DFT results

* Si dangling bond (backed by two O and one Si) with added SH near the interface of SiO2 on Si0.75Ge0.25(110) strained to Si, 1.4 Å into the amorphous SiO2 from interface 1: HISS (remark: one site in one model; the site was built around H, so may be tight; a lower structure may be missing; its depth differs with its charge; not checked against measurements) binding energy of SH at the defect relative to a free SH radical (positive if bound), same charge 0 before and after 3.05 eV, E_bind (> 0 for bound) with respect to free SH•, EF at VBM(Si0.75Ge0.25) 2.57 eV, E_bind (gas-phase SH radical reference, >0 = bound), EF at midgap of Si0.75Ge0.25 3.05 eV, energy released on binding a free SH radical, EF at the CBM of Si0.75Ge0.25 3.05 eV